First-principles data

According to r²SCAN, Ca2NiC2 (C2/c, no. 15) has an energy of formation of -0.18 eV/atom.